First-principles data

crystal  symmetry  functional  mean atomic volume [A^3/atom]
BAsO3  Cc, monoclinic  DFT-r2SCAN  13.9